crystal	space group	system	theory	remark	result	measured
AuInTe₂ (gold indium telluride)	R3m	point defect Cd_Au, 1 out of 7	GGA-PBEsol	-	lattice constant a 4.579 Å; lattice constant c 21.93 Å; mean distance from the doped site to its 4 nearest neighbours 2.824 Å; change in volume per atom 1.495 %	-
rock-salt HfN	Fm-3m	(001) surface, 4.5 Å film	GGA-PBEsol	-	work function 2.8 eV	HfN (Fm-3m): work function = 3.7 eV
Ga4SeS3	Pm	neutral Ga vacancy (site 4 of 4), 32-atom cell	r²SCAN	doubtful	net spin moment of the cell 0.213 μB; largest spin moment on one atom 0.031 μB	-
SnPb₂GeS₄	Pm	2D form, 2-layer	LDA	doubtful	work function 3.0 eV	-